DFT results

Calculations on CuAuSeS3 [P21/m, No. 11] with r2SCAN yield a VB1–VB2 splitting of 0.07 eV.
With r2SCAN + SOC, we obtain for Tl2TcI2Cl4 [C2/m, No. 12] a MAE per unit volume of 0.076 MJ/m³ and an E_MCA of 0.13 meV per magnetic atom.
Calculations on Sr3Fe2O5 [Immm, No. 71] with r2SCAN+U yield a VB1–VB2 splitting in the spin channel of the VBM of 0.00 eV.
With r2SCAN+U, we obtain for YMnCrO6 [P-31c] a magnetic moment at the Mn site of 2.57 μB, a magnetic moment at the Cr site of 1.14 μB and a magnetic moment at the O site of -0.05 μB.
With r2SCAN+U, we obtain for LiTi2O4 [C2/m, No. 12] an electron band mass of 4.40 mₑ.
Calculations on Pd8As2Te [C2/m, No. 12] with r2SCAN yield a partial DOS of Pd 4d states at EF per eV and Pd atom of 0.28, a partial DOS of As 4s states at EF per eV and As atom of 0.071, a partial DOS of As 4p states at EF per eV and As atom of 0.40, a partial DOS of Te 5s states at EF per eV and Te atom of 0.10 and a partial DOS of Te 5p states at EF per eV and Te atom of 0.48.
Calculations on La6Mg3N [R-3m, No. 166] with r2SCAN yield a volume per atom of 30.3 Å^3/atom.
Calculations on CaLa2Rh4Ga3 [P-4m2, No. 115] with r2SCAN yield a lightness in the CIE L*a*b* color space of 78, a redness (a*) of -2, a b* of 0.00 and a C* value in CIELAB color space of 2.
With r2SCAN, we obtain for Bi2PdO4 [I4cm, No. 108] a visible light transmittance of a 10 nm film of 70 %, a hyperbolic bandwidth of 0.06 eV and an average interband contribution to Im(ε) in the 800–2500 nm range of 1.1.
Calculations on La3PTe2 [C2/m, No. 12] with HSE06 yield a calculated band gap in the presence of spin-orbit coupling of 0.00 eV.
With r2SCAN, we obtain for Sr2Zn3In4Ga [P-4m2, No. 115] an abs(CQ) for Ga of 18.3 MHz and a highest zero-field quadrupole resonance frequency of the Ga nuclei of 9.13 MHz.
With r2SCAN, we obtain for HoFe2Si2 [I4/mmm, No. 139] a number of 5d electrons per holmium atom in filled states of 2.4, an occupied Ho 5d band center relative to the Fermi level of -2.96 eV, a number of 3d electrons per iron atom in filled states of 6.8, an occupied Fe 3d band center relative to the Fermi level of -2.78 eV, a number of 3p electrons per silicon atom in filled states of 3.2 and an occupied Si 3p band center relative to the Fermi level of -3.53 eV.